When ScAlTeO6 (space group P4_2nm) is calculated with HSEsol, the calculated band gap is 4.58 eV.

When NiIrO4 (space group P2/c) is calculated with r2SCAN, the density is 8.72 g/cm³, the cohesive energy is 4.75 eV/atom and the states at Fermi level is 0.272 per eV per atom.

When Ag2HgAl2 (space group I4/mmm) is calculated with r2SCAN+rVV10, the spin polarisation of the current, negative for the minority spin is 0.00 %, the root-mean-square Fermi velocity is 11.35 10⁵ m/s, the lowest plasma frequency of any direction is 6.13 eV, the resistivity times mean free path is 9.0 10⁻¹⁶ Ω m², the resistivity times mean free path, along the best axis is 7.5 10⁻¹⁶ Ω m² and the resistivity times mean free path, along the worst axis is 15.4 10⁻¹⁶ Ω m².

When InTi2O5 (space group C2/m) is calculated with r2SCAN, the density is 4.80 g/cm³ and the energy above competing phases is 12 meV/atom.

When ZnBe4Te5 (space group I-4m2) is calculated with r2SCAN, the formation energy is -0.47 eV/atom.

When AlTi2AsO8 (space group I-42d) (temperature: 300) is calculated with HSE06, the lattice thermal conductivity along c at 300 K by the Boltzmann equation in HSE06 is 17.15 W/(m K).

When NdSb2 (neodymium diantimonide) (space group Cmce) is calculated with anisotropic Eliashberg theory in r2SCAN, the superconducting temperature by anisotropic Eliashberg theory in r2SCAN is 0.6 K.

We ran r2SCAN on KNa4Ca4V4O16F (space group I-4) and found that its mean linear thermal expansion at 300 K in the full quasi-harmonic approximation by r2SCAN is 18.0 10⁻⁶/K, its share of the positive part of the expansion at 300 K that modes with a negative Grüneisen parameter cancel, by r2SCAN is 0.00 % and its mismatch between 17 × 10⁻⁶/K and the mean linear thermal expansion at 300 K by r2SCAN is 0.5 10⁻⁶/K.